According to HSE06+D3(BJ), In2Si2Te3S3 in Cm (remark: doubtful) has a mh* (harmonic average over directions) of 0.499 m₀.

At the optB88-vdW level, Pb3Zn3Te5Se in #8 shows a mh* (harmonic average over directions) of 0.258 m₀.